Simulation summary

CaLa2SnO6 [R3] by MACE-MPA-0 (machine-learned potential) => lowest zone-center optical phonon frequency (negative if imaginary) 110.7 cm⁻¹
Rb5TlC2O6F2 [Pm] by r2SCAN => lowest zone-center optical phonon frequency (negative if imaginary) -57.49 cm⁻¹, average electronic part of the relative permittivity 2.546, n_avg (long-wavelength limit, mean over directions) 1.596
MgCd2Zn4O7 [Cm], +1% biaxial strain in the (001) plane, other dimensions held by HSE06 => calculated smallest valence-to-conduction band gap at the same k-point 2.390 eV, strain energy per atom 2.410 meV/atom, avg. in-plane stress (+ = tension) 3.513 GPa
MgBeZn2Te4 [R3m], -2.4% biaxial strain in the (10-10) plane by optB88-vdW => calculated band-gap energy 1.55 eV
Ba2MgCaSe4 [P2/m] by r2SCAN => V/N 29.6 Å³/atom
Rb2PdF6 [P-3m1] by HSE06 => calculated band-gap energy 4.65 eV
Ti2TaW5 [C2/m], +4.5% biaxial strain in the (001) plane by r2SCAN => lowest zone-center optical phonon frequency (negative if imaginary) 107.9 cm⁻¹
Sc6TaSbO2 [Fm-3m], on the lattice of Sc6TaNbO2 by PBEsol => lowest zone-center optical phonon frequency (negative if imaginary) 76.32 cm⁻¹
Y2Ga2AlBAs6 [C2] by PBEsol => V/N 24.0 Å³/atom
B19 MoIr [Pmma] by PBEsol => average DOS within approximately ±0.2 eV of the Fermi level 0.681 states/eV per atom, average electron speed at the Fermi level 5.678 10⁵ m/s, ħω_p (directional average) 7.001 eV, mean ρ0 × λ over crystal directions 6.644 10⁻¹⁶ Ω m²
ordered K0.5Na1.5N2Cl [Cm] by PET-MAD-S 1.6 (machine-learned potential) => modulus of rigidity (Hill average) 14.91 GPa, aggregate Young's modulus Y (VRH) 37.03 GPa, highest Γ-point phonon frequency of the simulation cell 1952 cm⁻¹, energy relative to the composition-weighted average of K2N2Cl and Na2N2Cl in their C2/m forms 14.81 meV/atom, νH 0.241, aggregate compressional wave velocity VP 4.543 km s⁻¹
ordered TiSSe0.5Te0.5 [P3m1] by rev-vdW-DF2 => V/N 21.6 Å³/atom
Al2S3 [Pbcn] by evGW0@r²SCAN => calculated band-gap energy 4.16 eV; vs expt.: Al2S3 (α, P61): band gap 4.1 eV (300 K)
Pd4Au [Immm], +1.5% biaxial strain in the (010) plane by r2SCAN => V/N 15.5 Å³/atom
AgAu2PSe4 [I222], at 1.5 GPa by HSE06 => ρ 7.182 g/cm3, ⟨dNN⟩ 2.345 Å, average of the 8 shortest interatomic distances from the Ag site 3.084 Å
SrZrPbO5 [P-1] by SevenNet-0 (machine-learned potential) => modulus of rigidity (Hill average) 34.79 GPa, aggregate Young's modulus Y (VRH) 90.52 GPa, νH 0.301, aggregate compressional wave velocity VP 4.493 km s⁻¹, isotropic aggregate VS 2.398 km s⁻¹, Debye temperature derived from elastic moduli 316.6 K